DFT results

## Ge3Bi2Te6 in R-3m
r2SCAN+rVV10 results
cell parameter a: 4.285 Å
c-axis lattice parameter: 62.91 Å
volumetric mass density: 6.981 g/cc
average distance from each atom to its closest neighbor: 3.000 Å
shortest Te–X distance (X in the first shell): 2.969 Å
distance from tellurium to the furthest atom in its first coordination sphere: 3.267 Å
expt.: a = 4.268 Å (trigonal), density = 7.111 g/cm³ (trigonal, calculated from lattice parameters)